Calculated properties

wurtzite GaN, Ga vacancy next to H at an interstitial site, charge -1, spin 1/2, about C1 symmetry, nucleus: Ga with 4 N at 1.92 to 1.95 Å, 1.94 Å from the atom with the most spin | HSE06 (remark: the isotropic part lacks core polarization) | smallest-magnitude principal value of the ⁶⁹Ga hyperfine tensor: -88.9 MHz | gallium-69 hyperfine parameter along the principal axis of second-strongest coupling: -97.4 MHz | ⁶⁹Ga A-tensor eigenvalue of largest magnitude: -101 MHz